First-principles data

* rutile tin(IV) oxide, (v_Sn–Nb_Sn) defect complex, charge -2, spin 1/2, about C1 symmetry: DD-PBE0 on HSE06 geometries net spin on all the Nb atoms 0.00 electrons, net spin on all the O atoms 1.01 electrons, net spin on all the Sn atoms -0.01 electrons